Task: estimate the PBEsol result for HgCd3Zn2O6 (space group P1).
Answer: density 7.215 g/cm³, mean distance to the nearest neighbour 2.041 Å, lattice constant a 5.932 Å, lattice constant b 5.976 Å, lattice constant c 6.033 Å and mean distance from Cd to its 4 nearest neighbours 2.189 Å

Task: estimate the r2SCAN result for Heusler AlPd2Zr (space group Fm-3m) ((001) in-plane biaxial strain of +3%).
Answer: density 8.165 g/cm³, mean distance to the nearest neighbour 2.799 Å, shortest distance from Pd to its first shell of neighbours 2.799 Å, longest distance from Pd to its first shell of neighbours 2.799 Å and strain normal to the (001) plane -4.200 %

Task: estimate the r2SCAN result for zinc-blende SiGe (space group F-43m) ((110) in-plane biaxial strain of -1%).
Answer: density 3.989 g/cm³, mean distance to the nearest neighbour 2.382 Å, shortest distance from Ge to its first shell of neighbours 2.382 Å, longest distance from Ge to its first shell of neighbours 2.394 Å and strain normal to the (110) plane 0.447 %

Q: What does HSE06 give for PbGe2Si5 (space group I-42m)?
A: The density is 4.503 g/cm³, the mean distance to the nearest neighbour is 2.405 Å, the lattice constant a is 5.672 Å, the lattice constant c is 11.30 Å and the mean distance from the Pb site to its 4 nearest neighbours is 2.616 Å.